| crystal | symmetry | theory | calculated smallest direct band-gap energy E$_g$,dir [eV] |
|---|---|---|---|
| Tl$_3$AlF$_6$ | Fm$\bar{3}$m | HSE06 | 4.65 |